Calculated properties

## Gd$_{3}$YO$_{6}$ (R$\bar{3}$)
derived from displacements and Berry phases for the dielectric response (r2SCAN) results
lowest IR-active phonon frequency: 217 cm⁻¹

## K$_{2}$V$_{3}$O$_{8}$ (P4bm)
derived from displacements and Berry phases for the dielectric response (r2SCAN+U) results
lowest IR-active phonon frequency: 42 cm⁻¹

## CuHgMn$_{2}$O$_{6}$ (P$\bar{1}$)
derived from displacements and Berry phases for the dielectric response (r2SCAN+U) results
lowest IR-active phonon frequency: 88 cm⁻¹

## wolframite-type manganese molybdate
derived from displacements and Berry phases for the dielectric response (r2SCAN+U+rVV10) results
lowest IR-active phonon frequency: 147 cm⁻¹

## manganese orthotellurate (R$\bar{3}$)
derived from displacements and Berry phases for the dielectric response (r2SCAN+U) results
lowest IR-active phonon frequency: 118 cm⁻¹

## Mg$_{3}$MnTe$_{4}$ (I$\bar{4}$2m)
derived from displacements and Berry phases for the dielectric response (r2SCAN) results
lowest IR-active phonon frequency: 179 cm⁻¹

## BaSr$_{2}$Y$_{2}$Cu$_{2}$PtO$_{10}$ (Cm)
derived from displacements and Berry phases for the dielectric response (r2SCAN+U) results
lowest IR-active phonon frequency: 59 cm⁻¹

## Cu$_{3}$MgV$_{4}$O$_{14}$ (P1)
derived from displacements and Berry phases for the dielectric response (r2SCAN+U) results
lowest IR-active phonon frequency: 86 cm⁻¹

## CuMnO$_{2}$ (C2/m)
derived from displacements and Berry phases for the dielectric response (r2SCAN) results
lowest IR-active phonon frequency: 124 cm⁻¹

## NiMnSc2O6 (P21/c)
derived from displacements and Berry phases for the dielectric response (r2SCAN) results
lowest IR-active phonon frequency: 151 cm⁻¹

## K$_{3}$V$_{3}$O$_{8}$ (P$\bar{3}$m1)
derived from displacements and Berry phases for the dielectric response (r2SCAN+U) results
lowest IR-active phonon frequency: 62 cm⁻¹

## Gd3CuO6 (P-1)
derived from displacements and Berry phases for the dielectric response (r2SCAN+U) results
lowest IR-active phonon frequency: 73 cm⁻¹